Calculated properties

Q: What does HSE06 give for the (11-20) facet of barium yttrium platinum phosphide BaYPt2P2 (P-3m1) (film 10.3 angstroms in thickness)?
A: The density of states within about 0.2 eV of the Fermi energy is 0.318 states/eV per atom.

Task: estimate the r2SCAN result for the (100) facet of ytterbium copper silicide YbCu2Si2 (I4/mmm) (film 5.9 angstroms in thickness) (remark: doubtful).
Answer: density of states within about 0.2 eV of the Fermi energy 1.804 states/eV per atom

Task: estimate the LDA result for a (001) slab of intermetallic RuIr3Co (thickness: approx. 10 Å, indexing: ordered cell, substitution: Cu for outermost Ir).
Answer: density of states within about 0.2 eV of the Fermi energy 1.359 states/eV per atom, spin polarisation in the vicinity of the Fermi level 3.84 % and maximum site-projected spin moment 1.252 Bohr magnetons

Q: What does r2SCAN+SOC give for the (10-11) facet of platinum palladium germanide Pt2PdGe4 (R-3m) (film 10.2 angstroms in thickness)?
A: The density of states within about 0.2 eV of the Fermi energy is 0.405 states/eV per atom.